BP:Be (F-43m, [Be] = 2.7×10²¹ cm⁻³, 6.25% of the B sublattice), periodic arrangement of neutral dopant atoms, cell size and shape as in the undoped r2SCAN bulk | r²SCAN (remark: the same calculation in HSE06 missed its lab check) | SOC-induced change in optical effective mass (undoped host, rigid bands, same hole concentration) 1 %